[PBEsol (partly with r²SCAN force constants) + T-matrix and Boltzmann transport] 4H-CSi [P6_3mc, hexagonal], point defect Sn_C, 4H, hexagonal carbon site, +2 charge state, defect density 1e20 cm⁻³, electron-phonon scattering neglected, isotropic average (remark: the same calculation in r2SCAN missed its lab check on dopants that give free carriers; the defect's scattering is probably a little low; rough, as its electronic state depends on the k-points; the force constants are rough; sensitive to a small gap between the defect's levels): decrease in the lattice contribution to the thermal conductivity at 300 K = 77 %, excess thermal resistivity at 300 K = 8.0 m K/kW
[PBEsol (partly with r²SCAN force constants) + T-matrix and Boltzmann transport] zinc indium gallium oxide ZnInGaO4 [R3m, rhombohedral], point defect Ta_Zn, ordered approximant, 1e20 defects/cc, each with charge +3, excl. free-carrier scattering, directional avg. (remark: the same calculation in r2SCAN missed its lab check on dopants that give free carriers; the defect's scattering is probably a little low; the real, disordered material conducts heat much less well; probably a little high, from the phonon mesh): decrease in the lattice contribution to the thermal conductivity at 300 K = 32 %, excess thermal resistivity at 300 K = 20 m K/kW
[PBEsol (partly with r²SCAN force constants) + T-matrix and Boltzmann transport] cubic diamond (C), point defect H_i, defects of charge -1 at 1 × 10²⁰ cm⁻³, no scattering by free electrons or holes (remark: the same calculation in r2SCAN missed its lab check on dopants that give free carriers; from a small supercell, whose images affect the defect strongly): decrease in the lattice contribution to the thermal conductivity at 300 K = 53 %, excess thermal resistivity at 300 K = 0.48 m K/kW